DFT results

Ni(111) in contact with CdF₂(111) by r2SCAN+rVV10 (remark: this method failed a lab check: a work of adhesion's change between two substrates) -> interfacial cleavage energy 0.94 J/m^2, Wad (capped at 2γ_metal) 0.94 J/m^2, angle of contact 128 °